DFT results

We ran r2SCAN on Ba₂Au₃Ga₄Sb (space group P4̄m2, tetragonal) and found that its absorption cross section per unit volume of a small sphere in water from 400 to 700 nm is 17 μm²/μm³ and its absorption cross section per unit volume of a small sphere in water from 700 to 1350 nm is 5.2 μm²/μm³.

When La₂Ir₄PdAs₃ (space group P4̄m2, tetragonal) is calculated with r2SCAN, the NN Ir–As separation is 2.37 Å, the NN Ir–Pd separation is 2.57 Å and the NN La–Ir separation is 3.19 Å.